Simulation summary

amorphous InGaZnO4, O atom (bonded to 2 Ga and 1 Zn; 3.32 Å from the defect) at an O vacancy holding one H (charge -1; as H on metal; the missing O was bonded to 1 In and 2 Zn; nearest metals Zn at 1.9 Å, In at 2.2 Å, Zn at 2.4 Å, Ga at 3.0 Å and Zn at 3.5 Å) | LAK on r²SCAN geometries (remark: such values missed their lab check; a learned potential made the glass; metals trap two of the electrons, and in HSE06 such forms are almost never as stable as charge +1) | C_Q(¹⁷O) 5.66 MHz
amorphous oxide of In and Zn in the atomic ratio 1:3, O atom (bonded to 4 Zn; 3.49 Å from the defect) at an O vacancy holding one H (charge +1; as H on metal; the missing O was bonded to 4 Zn; nearest metals Zn at 1.7 Å, Zn at 2.0 Å, Zn at 2.4 Å, Zn at 2.6 Å and Zn at 3.4 Å) | LAK on r²SCAN geometries (remark: such values missed their lab check; a learned potential made the glass; includes a lasting rearrangement of the glass; the sign means little, as η is near 1) | C_Q(¹⁷O) -2.53 MHz
amorphous In-Zn oxide (In:Zn = 1:2), O atom (bonded to 1 In and 2 Zn; to 1 In and 3 Zn without the defect; 3.76 Å from the defect) at interstitial H (charge -1; as H on metal; nearest metals Zn at 1.6 Å, Zn at 1.8 Å, Zn at 2.3 Å, Zn at 3.1 Å and In at 3.3 Å) | HSE06 on r²SCAN geometries (remark: such values missed their lab check; a learned potential made the glass; usually not the lowest form at this charge; includes a lasting rearrangement of the glass) | C_Q(¹⁷O) 5.72 MHz
amorphous In-Ga-Zn oxide (In:Ga:Zn = 4:1:1), O atom (bonded to 4 In; 2.75 Å from the defect) at an O vacancy holding one H (charge +1; as H on metal; the missing O was bonded to 3 In and 1 Zn; nearest metals Zn at 1.9 Å, In at 2.1 Å, In at 2.2 Å, In at 2.4 Å and In at 3.6 Å) | r2SCAN (remark: such values missed their lab check; a learned potential made the glass) | C_Q(¹⁷O) 1.71 MHz | quadrupole asymmetry parameter η 0.43
amorphous In-Ga-Zn oxide (In:Ga:Zn = 2:1:1), O atom (bonded to 2 In and 2 Zn; 3.79 Å from the defect) at an O vacancy holding one H (charge -1; as H on metal; the missing O was bonded to 2 In and 1 Ga; nearest metals Ga at 1.5 Å, In at 1.7 Å, In at 2.3 Å, Ga at 3.8 Å and In at 3.9 Å) | LAK on r²SCAN geometries (remark: such values missed their lab check; a learned potential made the glass; metals trap two of the electrons, and in HSE06 such forms are almost never as stable as charge +1) | C_Q(¹⁷O) 4.01 MHz
amorphous phase of In-Ga-Zn-O with 2:2:1 cation stoichiometry, O atom (bonded to 2 In, 1 Ga and 1 Zn at 1.92 to 2.19 Å), quenched sample no. 5, free of defects | r2SCAN (remark: such values missed their lab check; a learned potential made the glass; the sign means little, as η is near 1) | C_Q(¹⁷O) 1.86 MHz | quadrupole asymmetry parameter η 0.99
amorphous phase of In-Ga-Zn-O with 2:1:2 cation stoichiometry, O atom (bonded to 2 In and 1 Zn; 3.04 Å from the defect) at an O vacancy (charge 0; the missing O was bonded to 1 In, 1 Ga and 2 Zn; nearest metals Zn at 1.6 Å, Ga at 1.8 Å, Zn at 1.8 Å, In at 2.9 Å and Zn at 3.4 Å) | HSE06 on r²SCAN geometries (remark: such values missed their lab check; a learned potential made the glass) | C_Q(¹⁷O) 4.38 MHz
amorphous oxide of In and Ga in the atomic ratio 1:1, O atom (bonded to 1 In and 2 Ga; to 2 In and 2 Ga without the defect; 3.51 Å from the defect) at interstitial H (charge -1; as H on metal; nearest metals Ga at 1.7 Å, Ga at 2.2 Å, In at 2.3 Å, In at 2.9 Å and Ga at 3.1 Å) | r2SCAN (remark: such values missed their lab check; a learned potential made the glass; usually not the lowest form at this charge; includes a lasting rearrangement of the glass) | C_Q(¹⁷O) 4.71 MHz | quadrupole asymmetry parameter η 0.77